Within r2SCAN, Ca₅BaAs₆ (Amm2) is found to have a mixing energy relative to CaAs and BaAs in the P6̄2m structure of 43.46 meV/atom.